{"formula": "amorphous HfO2 with 6.7 OH/nm²", "case": "band of the bend of OH bonded to two Hf (the 3rd highest in wavenumber of 5 such; 2 modes per cell) at the reacting site after the step O-H* + O-HfCl3* → (O)2HfCl2* + HCl (earlier: HfCl4 binds at O-H and loses Cl as HCl), simulation cell of 1.2 nm²", "xc": "DFT-PBEsol", "remark": "such values missed their lab check in r2SCAN+rVV10; one small patch, and a learned potential made the glass; the product may have lower forms", "intensity-weighted band center in the harmonic approximation [cm-1]": 788}
{"formula": "HfO4Zr", "sg": "#7", "case": "(Sc_Hf + C_O) complex, polar orthorhombic phase, Hf and Zr in alternate (001) planes, charge -1, at a 3-fold site of O, C1 symmetry, local vibrational mode: the only one, mainly a stretch of O-C", "xc": "RPBE at r2SCAN's lattice", "remark": "its lab check passed, but had no case like this; may lie within the host's longitudinal optical band", "harmonic wavenumber [cm-1]": 807}
{"formula": "ferroelectric LiNbO3", "sg": "R3c", "case": "Ir on Nb's site", "xc": "DFT-r2SCAN", "nearest-neighbour Ir–O distance, charge state +1 [Å]": 1.88, "displacement of Ir from the lattice site in charge state +1 [Å]": 0.10, "nearest-neighbour Ir–O distance, charge state 0 [Å]": 1.87, "displacement of Ir from the lattice site in charge state 0 [Å]": 0.13, "nearest-neighbour Ir–O distance, charge state -1 [Å]": 1.96, "displacement of Ir from the lattice site in charge state -1 [Å]": 0.15}
{"formula": "interstitial O near the interface of SiO2 on Si(001) under 1.5% biaxial tension", "case": "5.1 Å into the amorphous SiO2 from interface 2, bonded to 1 O + 1 Si at charge 0, bonded to 2 Si at charge -2", "xc": "DFT-HSE06", "remark": "one site in one model; the defect moves or rebonds away from this site; its depth differs with its charge", "total spin magnetic moment (q = -1) [μ_B]": 1, "distance from the O atom to its nearest bonded neighbor, Si, in the -1 charge state [Å]": 1.578, "q_IAO(O), charge state -1 [e]": -0.90, "largest Hirshfeld atomic magnetic moment, on O, in charge state -1 [μ_B]": 0.82}